Computed values

## Sc3CrC3 (Cmcm)
r2SCAN results
plasma frequency: 2.03 eV
rms Fermi velocity: 2.48 ×10⁵ m/s
resistivity times mean free path: 33.1 ×10⁻¹⁶ Ω m²
lowest plasma frequency: 1.37 eV
highest plasma frequency: 2.89 eV
resistivity times mean free path along best axis: 18.1 ×10⁻¹⁶ Ω m²

## monoclinic InRbCs2O3 (C2/m)
r2SCAN + spin-orbit coupling results
valence spin splitting: 0.00 meV
valence spin splitting coefficient α: 0.00 eV Å
conduction spin splitting: 0.00 meV
conduction spin splitting coefficient α: 0.00 eV Å

## orthorhombic MnBa2Se3 (Pnma)
r2SCAN+rVV10 results
hole mass (along c): 1.4 m_e
hole mass (along a): 2.7 m_e
hole mass (along b): 7.8 m_e

## rhombohedral Zr5P2Te4 (R-3m)
r2SCAN+rVV10 results
resistivity times mean free path along worst axis: 159 ×10⁻¹⁶ Ω m²